DFT results

| crystal | space group | case | method | M$_{tot}$(with vacancy) − M$_{tot}$(pristine) [μB] |
|---|---|---|---|---|
| PtSr$_{2}$N$_{2}$ | I4/mmm, No. 139 | neutral N vacancy (V$_{\mathrm{N}}$) | r²SCAN | 3 |
| VMnBiO$_{5}$ | P-1, No. 2 | neutral Mn vacancy (Vac$_{\mathrm{Mn}}$) | r2SCAN+U | 5 |
| Mn$_{6}$Li$_{5}$O$_{12}$ | P1, No. 1 | neutral O vacancy (V$_{\mathrm{O}}$) | r2SCAN+U | 0.00 |
| ZnPbB$_{2}$O$_{5}$ | C2, No. 5 | neutral O vacancy (V$_{\mathrm{O}}$) | r2SCAN+rVV10 | 0.00 |